Computed values

Task: estimate the HSE06-D3(BJ)//r2SCAN+rVV10 result for the etch step (*O)2SiF2 + CHF3(g) → (*O)SiF3 + *OCHF2 (CHF3 breaking the Si-O back bond) on α-quartz SiO2(0001) slab terminated with 9.7 fluorine atoms per nm² (1.44 nm² surface cell) (remark: one edge is a state of the slab's back).
Answer: theoretical electronic gap of the starting thin slab model, counting surface states 7.75 eV, pre-reaction highest occupied energy level of the slab with respect to vacuum -10.33 eV, slab LUMO energy vs. vacuum before the reaction step -2.58 eV, theoretical electronic band gap of the thin slab in the transition structure, with surface states included 4.31 eV and theoretical electronic band gap of the product-adsorbed thin slab, with surface states included 7.74 eV

Task: estimate the HSE06-D3(BJ)//r2SCAN+rVV10 result for the etch step (*Ge)(*GeH)2GeH + HF(g) → (*Ge)(*GeH)GeHF + *GeH2 (HF breaking the Ge-Ge chain bond) on H-terminated Ge(110) (one H per surface Ge atom) (1.36 nm² surface cell) (remark: its k-points omit Γ, so the gap may be too wide).
Answer: theoretical electronic gap of the starting thin slab model, counting surface states 2.47 eV, pre-reaction highest occupied energy level of the slab with respect to vacuum -5.13 eV, slab LUMO energy vs. vacuum before the reaction step -2.66 eV, theoretical electronic band gap of the thin slab in the transition structure, with surface states included 2.10 eV and theoretical electronic band gap of the product-adsorbed thin slab, with surface states included 2.44 eV

Q: What does r2SCAN+rVV10 give for the reaction Si-H* + InMe3 → Si-InMe2* + CH4 (ligand exchange on a hydrogen-ended surface) on H-terminated Si(111) (one H per surface Si atom) (1.15 nm² supercell) (remark: its k-points omit Γ, so the gap may be too wide)?
A: The theoretical E_gap (thin slab, incl. surface states, before reaction) is 1.43 eV, the theoretical thin-slab band gap with surface states for the activated complex is 1.42 eV and the theoretical thin-slab band gap including surface states after the reaction and removal of any gaseous product is 1.43 eV.

Q: What does HSE06-D3(BJ)//r2SCAN+rVV10 give for the reaction InCH3(g) → InCH3* (adsorption of a growth species) on clean AlN(11-20) surface (1.07 nm² supercell) (remark: its k-points omit Γ, so the gap may be too wide)?
A: The theoretical gap of the thin slab with its surface states (before adsorption) is 4.74 eV, the highest occupied level of the slab (before adsorption, relative to vacuum) is -6.54 eV, the lowest unoccupied level of the slab (before adsorption, relative to vacuum) is -1.80 eV, the theoretical gap of the thin slab with its surface states (with the molecule adsorbed) is 3.46 eV, the highest occupied level of the slab (with the molecule adsorbed, relative to vacuum) is -5.66 eV and the lowest unoccupied level of the slab (with the molecule adsorbed, relative to vacuum) is -2.20 eV.

Q: What does HSE06-D3(BJ)//r2SCAN+rVV10 give for the etch step *TiBr + HBr(g) → *TiBr-Br + H (on 1 O) (HBr splitting its H-Br bond; once the site has reacted with 1 HBr) on bare anatase TiO2(101) (1.16 nm² cell)?
A: The theoretical electronic gap of the starting thin slab model, counting surface states is 2.89 eV, the pre-reaction highest occupied energy level of the slab with respect to vacuum is -7.79 eV and the slab LUMO energy vs. vacuum before the reaction step is -4.91 eV.

Task: estimate the HSE06-D3(BJ)//r2SCAN+rVV10 result for the etch step SOCl2(g) → Cl (on 1 Si) + SOCl (on 1 N), with the surface's N-Si parted (SOCl2 breaking its S-Cl bond) on bare β-Si3N4(10-10) (1.32 nm² cell).
Answer: theoretical electronic gap of the starting thin slab model, counting surface states 2.73 eV, pre-reaction highest occupied energy level of the slab with respect to vacuum -5.69 eV, slab LUMO energy vs. vacuum before the reaction step -2.96 eV and theoretical electronic band gap of the product-adsorbed thin slab, with surface states included 2.82 eV

Q: What does HSE06-D3(BJ)//r2SCAN+rVV10 give for the etch step *SnF + HF(g) → *SnF-F + H (on 1 O) (HF splitting its H-F bond) on fluorinated rutile SnO2(110), with 4.7 terminal F and 4.7 bridging F per nm² (1.29 nm² surface cell) (remark: sensitive to the slab's thickness)?
A: The theoretical electronic gap of the starting thin slab model, counting surface states is 3.25 eV, the pre-reaction highest occupied energy level of the slab with respect to vacuum is -10.97 eV, the slab LUMO energy vs. vacuum before the reaction step is -7.72 eV, the theoretical electronic band gap of the thin slab in the transition structure, with surface states included is 3.23 eV and the theoretical electronic band gap of the product-adsorbed thin slab, with surface states included is 3.25 eV.

Task: estimate the HSE06-D3(BJ)//r2SCAN+rVV10 result for the etch step (*C)3SiH + Br(g) → (*C)3Si• + HBr(g) (Br• taking H) on 4H-SiC(0001) slab whose top-layer Si atoms are each capped with a single H (0.98 nm² surface cell) (remark: on the hexagonally stacked one of this polytype's two terraces).
Answer: theoretical electronic gap of the starting thin slab model, counting surface states 3.44 eV, pre-reaction highest occupied energy level of the slab with respect to vacuum -6.51 eV, slab LUMO energy vs. vacuum before the reaction step -3.07 eV, theoretical thin-slab band gap including surface states after the reaction step and removal of any gaseous product 2.21 eV, highest occupied orbital energy ε_HOMO of the slab relative to E_vac (post-step, any volatile product removed) -5.64 eV and lowest unoccupied energy level of the slab relative to vacuum after the reaction step and removal of any gaseous product -3.43 eV

Task: estimate the HSE06-D3(BJ)//r2SCAN+rVV10 result for the etch step (*Ge)(*GeF)(*Si)SiF + F2(g) → (*Ge)(*GeF)SiF2 + *SiF (F2 breaking the Si-Si back bond) on Si0.5Ge0.5(100)-(2×1):F (one F per dimer atom) (reacting Si initially bonded to F (1.59 Å), Si (2.35 Å), Ge (2.39 Å) and Ge (2.47 Å), breaking the 2.35 Å bond, cell area 1.22 nm²) (remark: its k-points omit Γ, so the gap may be too wide; one random arrangement of the alloy).
Answer: theoretical electronic gap of the starting thin slab model, counting surface states 1.82 eV, pre-reaction highest occupied energy level of the slab with respect to vacuum -7.38 eV, slab LUMO energy vs. vacuum before the reaction step -5.55 eV, theoretical thin-slab band gap including surface states after the reaction step and removal of any gaseous product 2.04 eV, highest occupied orbital energy ε_HOMO of the slab relative to E_vac (post-step, any volatile product removed) -7.43 eV and lowest unoccupied energy level of the slab relative to vacuum after the reaction step and removal of any gaseous product -5.39 eV

Task: estimate the HSE06-D3(BJ)//r2SCAN+rVV10 result for the etch step *OH + *OH → *O + H2O(g) (H2O forming from OH and a neighbouring OH; once the site has reacted with 2 HF) on clean MgO(100) surface (1.41 nm² surface cell) (remark: the initial surface may have a lower form).
Answer: theoretical electronic gap of the starting thin slab model, counting surface states 4.97 eV, pre-reaction highest occupied energy level of the slab with respect to vacuum -7.19 eV and slab LUMO energy vs. vacuum before the reaction step -2.22 eV

Q: What does r2SCAN+rVV10 give for the etch step *GaF3 + HCl(g) → *GaF3-Cl + H (on 1 O) (HCl splitting its H-Cl bond) on fluorinated β-Ga2O3(010), with 2.9 terminal F and 8.7 bridging F per nm² (1.37 nm² surface cell) (remark: the surface is metastable, as it has a lower form)?
A: The theoretical electronic gap of the starting thin slab model, counting surface states is 3.27 eV and the theoretical electronic band gap of the thin slab in the transition structure, with surface states included is 2.26 eV.

Q: What does HSE06-D3(BJ)//r2SCAN+rVV10 give for the reaction AlCl3 → AlCl2* + Cl* (dissociative adsorption) on bare amorphous InGaZnO4 (1.16 nm² cell) (remark: one patch of a glass that a learned potential made)?
A: The theoretical E_gap (thin slab, incl. surface states, before reaction) is 2.99 eV, the vacuum-aligned highest occupied eigenvalue of the initial slab is -8.03 eV, the energy of the slab's lowest unoccupied state relative to the vacuum level before reaction is -5.04 eV, the theoretical thin-slab band gap with surface states for the activated complex is 3.05 eV and the theoretical final-state thin-slab band gap (products adsorbed, surface states included) is 2.85 eV.

Task: estimate the HSE06-D3(BJ)//r2SCAN+rVV10 result for the reaction O-H* + AlCl3 → O-AlCl2* + HCl (first ligand exchange) on hydroxylated monoclinic HfO2(-111), with 2.3 terminal OH and 2.3 bridging OH per nm² (1.31 nm² cell) (remark: other bonds change too).
Answer: theoretical thin-slab band gap including surface states after the reaction and removal of any gaseous product 5.97 eV, highest occupied orbital energy E_HOMO of the reacted slab (vacuum level at zero, any gaseous product desorbed) -8.04 eV and slab LUMO energy relative to vacuum after the reaction step (any gaseous product removed) -2.08 eV

Task: estimate the HSE06-D3(BJ)//r2SCAN+rVV10 result for the etch step (*NH)2(*O)Si(OH) + HF(g) → (*NH)2(*O)SiF + H2O(g) (HF replacing OH) on amorphous Si2N2O with 1.7 × 10¹⁴ NH2/cm², 3.4 × 10¹⁴ OH/cm² and 3.4 × 10¹⁴ NH/cm² (cleavage of the 1.62 Å bond of the Si initially coordinated by O at 1.62 and 1.66 Å and N at 1.70 and 1.73 Å, cell area 1.18 nm²) (remark: its edge-sharing tetrahedra may be unusually reactive; one patch of a glass that a learned potential made; one site of one small amorphous model; the surface is metastable, as it has a lower form).
Answer: theoretical thin-slab band gap including surface states after the reaction step and removal of any gaseous product 5.19 eV, highest occupied orbital energy ε_HOMO of the slab relative to E_vac (post-step, any volatile product removed) -6.20 eV and lowest unoccupied energy level of the slab relative to vacuum after the reaction step and removal of any gaseous product -1.01 eV

Q: What does r2SCAN+rVV10 give for the etch step *AlCl + *OH + HF(g) + HF(g) → *AlCl-F + HF(g) + H2O(g) (HF turning OH into H2O, with a second HF as the proton's relay) on chlorinated α-Al2O3(0001) surface with 5.1 terminal Cl/nm² and 5.1 bridging OH/nm² (1.37 nm² surface cell)?
A: The theoretical electronic gap of the starting thin slab model, counting surface states is 5.96 eV, the theoretical electronic band gap of the thin slab in the transition structure, with surface states included is 5.44 eV and the theoretical thin-slab band gap including surface states after the reaction step and removal of any gaseous product is 5.94 eV.